Simulation summary

Task: estimate the HSE result for Rb2YScS4 (space group P2/m).
Answer: Γ-point frequency of the computational cell's topmost phonon branch 301.7 cm-1

Q: What does SevenNet-0 (machine-learned potential) give for SrCa5O6 (space group C2/m) (-1% isotropic strain within the (001) plane)?
A: The mean atomic volume is 14.5 Å3/atom.

Q: What does PET-OMat-S (machine-learned potential) give for CdB2PbO6 (space group R-3) (+1.2% isotropic strain within the (10-10) plane)?
A: The mean atomic volume is 12.0 Å3/atom.

Task: estimate the PET-OMat-S (machine-learned potential) result for CsNa2SbS4 (space group I-42m).
Answer: elastic tensor component C44 6.62 GPa, Γ-point frequency of the computational cell's topmost phonon branch 358.6 cm-1, polycrystalline Poisson's ratio ν (Hill average) 0.317, longitudinal wave velocity of the polycrystalline aggregate 3.215 km/s, transverse elastic wave velocity in the polycrystal 1.665 km/s and ΘD (elastic) 176.5 K

Q: What does GGA-PBEsol give for ZrTiPbN2 (space group Cmcm)?
A: The ρ is 7.205 g cm⁻³, the ⟨dNN⟩ is 2.281 angstrom, the unit cell dimension a is 5.130 angstrom, the b-axis lattice constant is 13.14 angstrom, the lattice parameter c is 5.120 angstrom and the average distance from the N site to its 4 nearest neighbors is 2.026 angstrom.

Q: What does HSE12s give for LaAg2GaS4 (space group I-4) (remark: without LO-TO splitting)?
A: The highest phonon wavenumber at q = 0 (without LO–TO splitting) is 348 cm-1.

Task: estimate the GGA-PBEsol result for Cu5SnSb (space group P4/mmm).
Answer: average DOS within approximately ±0.2 eV of the Fermi level 0.284 states/eV per atom

Q: What does SCAN+rVV10 give for 2H-Au?
A: The average DOS within approximately ±0.4 eV of the Fermi level is 0.281 states/eV per atom.

Task: estimate the LDA+U result for CaCrF6 (space group R-3).
Answer: average DOS within approximately ±0.2 eV of the Fermi level 0.886 states/eV per atom, spin polarization around the Fermi energy 100 % and maximum local spin moment 2.104 μ_B

Task: estimate the DFT-LDA result for PbSnSSe (space group Cm).
Answer: bulk modulus B0 39 GPa

Task: estimate the HSE result for CsRbZnTe (space group I-4m2).
Answer: calculated band gap Eg 2.38 eV

Task: estimate the HSE result for TiOsCoGa (space group F-43m).
Answer: mean atomic volume 13.1 Å3/atom